Task: estimate the MACE-MPA-0 (machine-learned potential) result for copper selenite (CuSeO3) in P2_1/m (remark: without LO-TO splitting).
Answer: highest Γ-point phonon frequency 755 cm^-1

Q: What does HSE06 hybrid DFT give for LiCo2IO6 in R3?
A: The calculated Eg (direct) is 2.513 eV.

Q: What does DFT (PBEsol) give for ScSbO4 in P2/c?
A: The volume per atom is 12 Å3/atom.

Q: What does optB88-vdW give for the strontium mercury indium germanide SrHgIn2Ge in I4mm (remark: doubtful: it includes the strain energy of another functional's geometry)?
A: The formation energy from the elements is -0.3 eV atom⁻¹.

Q: What does HSE06+D3(BJ) give for rhombohedral antimony telluride (+1.2% shear deformation between [11-20] and [0001])?
A: The calculated bandgap energy is 0.2 eV.
As measured, unstrained Sb2Te3 (tetradymite, R-3m) has a band gap of 0.3 eV (298 K).

Q: What does SevenNet-0 (machine-learned potential) give for BSi2As in I-42d?
A: The polycrystalline shear modulus in the Voigt-Reuss-Hill approximation is 24.80 GPa, the VRH-averaged elastic modulus E is 67.41 GPa, the single-crystal elastic constant C11 is 109.5 GPa, the single-crystal elastic constant C12 is 66.56 GPa, the single-crystal elastic constant C13 is 67.14 GPa and the single-crystal elastic constant C33 is 98.25 GPa.

Task: estimate the rSCAN result for intermetallic HfAuZn2 in Fm-3m.
Answer: formation energy from the elements -0.2 eV atom⁻¹

Q: What does PET-MAD-S 1.6 (machine-learned potential) give for Cd3Hg2S4Te in R3m?
A: The bulk elastic modulus is 53 GPa.

Q: What does HSE06+D3 give for Bi2STeCl2 in P3m1 (remark: without LO-TO splitting)?
A: The highest Γ-point phonon frequency is 252 cm^-1.

Task: estimate the HSE06 hybrid DFT result for KRbCl2F2 in Cmcm.
Answer: formation energy from the elements -1.9 eV atom⁻¹

Task: estimate the HSE06 hybrid DFT result for the titanium tin oxide TiSnO in P3m1 (in the HfSnO lattice).
Answer: calculated bandgap energy 0.0 eV

Task: estimate the SevenNet-l3i5 (machine-learned potential) result for K5AgO2S in P4/mmm (remark: without LO-TO splitting).
Answer: highest Γ-point phonon frequency 527 cm^-1